Compound	Space group	Method	Result
Au2La6C	P21/c	r²SCAN	nearest neighbours (La–C) 2.59 Å; nearest neighbours (La–Au) 3.06 Å
ordered HfSe0.5S1.5	P-3m1	r2SCAN+rVV10	nearest neighbours (Hf–S) 2.54 Å; nearest neighbours (Hf–Se) 2.66 Å
LuNaSe2	R-3m	r2SCAN+rVV10	nearest neighbours (Lu–Se) 2.81 Å; nearest neighbours (Na–Se) 2.98 Å
AlLiCs2Cl6	P-3m1	r2SCAN+rVV10	nearest neighbours (Al–Cl) 2.34 Å; nearest neighbours (Li–Cl) 2.49 Å; nearest neighbours (Cs–Cl) 3.56 Å